TlMnZrTe3 (Cmcm) by r2SCAN+rVV10 → number of electrons in occupied 6s states per Tl atom 1.9, barycentre of the filled part of the Tl 6s band referenced to the Fermi energy -5.70 eV, number of electrons in occupied 6p states per Tl atom 1.1, number of electrons in occupied 3d states per Mn atom 5.5, barycentre of the filled part of the Mn 3d band referenced to the Fermi energy -3.45 eV, number of electrons in occupied 4d states per Zr atom 3.0
Sc6CO5 (C2/m) by DFT-r2SCAN → number of electrons in occupied 3d states per Sc atom 1.7, barycentre of the filled part of the Sc 3d band referenced to the Fermi energy -4.11 eV, number of electrons in occupied 2p states per C atom 3.4, barycentre of the filled part of the C 2p band referenced to the Fermi energy -3.46 eV, number of electrons in occupied 2p states per O atom 5.0, barycentre of the filled part of the O 2p band referenced to the Fermi energy -7.01 eV
C11H9Cl2NO6 (P-1) by r2SCAN+rVV10 → number of electrons in occupied 2p states per N atom 3.2, VBM-referenced center of mass of the occupied N 2p partial DOS -7.05 eV, number of electrons in occupied 3p states per Cl atom 5.0, VBM-referenced center of mass of the occupied Cl 3p partial DOS -3.48 eV
C7H7ClCoN2O4 (C2/c) by r2SCAN+rVV10 → number of electrons in occupied 2p states per N atom 2.7, VBM-referenced center of mass of the occupied N 2p partial DOS -6.93 eV, number of electrons in occupied 1s states per H atom 0.6, VBM-referenced center of mass of the occupied H 1s partial DOS -7.46 eV, number of electrons in occupied 3p states per Cl atom 5.7, VBM-referenced center of mass of the occupied Cl 3p partial DOS -2.37 eV
Ba2CuCr2F14 (C2/c) by r2SCAN+U → number of electrons in occupied 2p states per F atom 5.6, VBM-referenced center of mass of the occupied F 2p partial DOS -2.93 eV
Y2Ru5InB2 (P4/mbm) by DFT-r2SCAN → number of electrons in occupied 4d states per Y atom 2.0, barycentre of the filled part of the Y 4d band referenced to the Fermi energy -2.42 eV, number of electrons in occupied 4d states per Ru atom 7.3, barycentre of the filled part of the Ru 4d band referenced to the Fermi energy -2.08 eV, number of electrons in occupied 5s states per In atom 1.0, barycentre of the filled part of the In 5s band referenced to the Fermi energy -6.19 eV
filled skutterudite SrOs4Sb12 by DFT-r2SCAN → number of electrons in occupied 5d states per Os atom 7.4, barycentre of the filled part of the Os 5d band referenced to the Fermi energy -1.88 eV, number of electrons in occupied 5s states per Sb atom 1.7, barycentre of the filled part of the Sb 5s band referenced to the Fermi energy -9.04 eV, number of electrons in occupied 5p states per Sb atom 3.3, barycentre of the filled part of the Sb 5p band referenced to the Fermi energy -2.80 eV
Na3Co2SbO6 (C2/m) by r2SCAN+U → number of electrons in occupied 3d states per Co atom 7.2, VBM-referenced center of mass of the occupied Co 3d partial DOS -2.61 eV, number of electrons in occupied 5s states per Sb atom 0.7, VBM-referenced center of mass of the occupied Sb 5s partial DOS -8.35 eV, number of electrons in occupied 5p states per Sb atom 1.1, VBM-referenced center of mass of the occupied Sb 5p partial DOS -5.21 eV
S4N2 (P4_2nm) by r2SCAN+rVV10 → number of electrons in occupied 2p states per N atom 3.4, VBM-referenced center of mass of the occupied N 2p partial DOS -4.18 eV, number of electrons in occupied 3p states per S atom 3.4, VBM-referenced center of mass of the occupied S 3p partial DOS -3.92 eV
La3SiN (Pnma) by r2SCAN+rVV10 → number of electrons in occupied 5d states per La atom 1.9, barycentre of the filled part of the La 5d band referenced to the Fermi energy -1.99 eV, number of electrons in occupied 4f states per La atom 0.2, barycentre of the filled part of the La 4f band referenced to the Fermi energy -2.08 eV, number of electrons in occupied 3p states per Si atom 2.9, barycentre of the filled part of the Si 3p band referenced to the Fermi energy -1.89 eV
Sc2Zr4In3 (C2/m) by DFT-r2SCAN → number of electrons in occupied 3d states per Sc atom 1.8, barycentre of the filled part of the Sc 3d band referenced to the Fermi energy -1.24 eV, number of electrons in occupied 4d states per Zr atom 3.1, barycentre of the filled part of the Zr 4d band referenced to the Fermi energy -1.33 eV, number of electrons in occupied 5s states per In atom 1.1, barycentre of the filled part of the In 5s band referenced to the Fermi energy -5.93 eV
LaPdGa4 (Cmcm) by DFT-r2SCAN → number of electrons in occupied 4s states per Ga atom 1.1, barycentre of the filled part of the Ga 4s band referenced to the Fermi energy -6.20 eV, number of electrons in occupied 4p states per Ga atom 1.9, barycentre of the filled part of the Ga 4p band referenced to the Fermi energy -3.20 eV
La2RhPt3Al4 (P-4m2) by DFT-r2SCAN → number of electrons in occupied 5d states per La atom 2.1, barycentre of the filled part of the La 5d band referenced to the Fermi energy -2.69 eV, number of electrons in occupied 4f states per La atom 0.2, barycentre of the filled part of the La 4f band referenced to the Fermi energy -2.16 eV, number of electrons in occupied 4d states per Rh atom 8.5, barycentre of the filled part of the Rh 4d band referenced to the Fermi energy -2.74 eV
Zr3InC2 (P63/mmc) by DFT-r2SCAN → number of electrons in occupied 4d states per Zr atom 2.8, number of electrons in occupied 5s states per In atom 1.2, barycentre of the filled part of the In 5s band referenced to the Fermi energy -5.15 eV, number of electrons in occupied 5p states per In atom 2.2, barycentre of the filled part of the In 5p band referenced to the Fermi energy -2.14 eV, number of electrons in occupied 2p states per C atom 3.3
K2TiH2F8 (P2_1/c) by DFT-r2SCAN → number of electrons in occupied 2p states per F atom 5.6, VBM-referenced center of mass of the occupied F 2p partial DOS -1.43 eV
Cs2AgI5 (Fmmm) by r2SCAN+rVV10 → number of electrons in occupied 5p states per Cs atom 6.0, VBM-referenced center of mass of the occupied Cs 5p partial DOS -7.90 eV, number of electrons in occupied 4d states per Ag atom 9.8, VBM-referenced center of mass of the occupied Ag 4d partial DOS -3.19 eV, number of electrons in occupied 5p states per I atom 5.4, VBM-referenced center of mass of the occupied I 5p partial DOS -1.75 eV
SrYbAl3O7 (Cmm2) by DFT-r2SCAN → number of electrons in occupied 2p states per O atom 5.2, VBM-referenced center of mass of the occupied O 2p partial DOS -1.98 eV
Ac2AuAs2O (C2/m) by DFT-r2SCAN → number of electrons in occupied 6d states per Ac atom 1.6, VBM-referenced center of mass of the occupied Ac 6d partial DOS -3.65 eV, number of electrons in occupied 5f states per Ac atom 0.4, VBM-referenced center of mass of the occupied Ac 5f partial DOS -3.42 eV, number of electrons in occupied 5d states per Au atom 9.6, VBM-referenced center of mass of the occupied Au 5d partial DOS -5.13 eV
Cs2UOI5 (I4mm) by r2SCAN+U → number of electrons in occupied 5p states per Cs atom 6.0, VBM-referenced center of mass of the occupied Cs 5p partial DOS -7.48 eV, number of electrons in occupied 6d states per U atom 2.3, VBM-referenced center of mass of the occupied U 6d partial DOS -2.98 eV, number of electrons in occupied 5f states per U atom 2.7, VBM-referenced center of mass of the occupied U 5f partial DOS -1.04 eV
C10H16N6NiO6 (P21/c) by r2SCAN+rVV10 → number of electrons in occupied 2p states per N atom 3.5, VBM-referenced center of mass of the occupied N 2p partial DOS -5.24 eV, number of electrons in occupied 1s states per H atom 0.6, VBM-referenced center of mass of the occupied H 1s partial DOS -6.17 eV
SmBi2O4I (P4/mmm) by DFT-r2SCAN → number of electrons in occupied 5d states per Sm atom 1.1, VBM-referenced center of mass of the occupied Sm 5d partial DOS -3.18 eV, number of electrons in occupied 6s states per Bi atom 1.7, VBM-referenced center of mass of the occupied Bi 6s partial DOS -8.67 eV, number of electrons in occupied 6p states per Bi atom 1.5, VBM-referenced center of mass of the occupied Bi 6p partial DOS -3.65 eV
ScZrGe4 (Amm2) by DFT-r2SCAN → number of electrons in occupied 4p states per Ge atom 2.8, barycentre of the filled part of the Ge 4p band referenced to the Fermi energy -3.28 eV
P (P-3m1) by r2SCAN+rVV10 → number of electrons in occupied 3p states per P atom 3.2, VBM-referenced center of mass of the occupied P 3p partial DOS -4.70 eV
CeGa2Al2 (I4/mmm) by DFT-r2SCAN → number of electrons in occupied 4p states per Ga atom 2.3, barycentre of the filled part of the Ga 4p band referenced to the Fermi energy -3.38 eV, number of electrons in occupied 3p states per Al atom 1.9, barycentre of the filled part of the Al 3p band referenced to the Fermi energy -4.12 eV